Computed values

| compound | symmetry | functional | highest vibration at Γ, with the longitudinal shift [cm⁻¹] |
|---|---|---|---|
| Gd3FeO6 | Cmc21 | r2SCAN, with HSE06's ε∞ | 670 |
| Co3Ga4(PO4)6 | P-1 | r2SCAN+U, with HSE06's ε∞ | 1272 |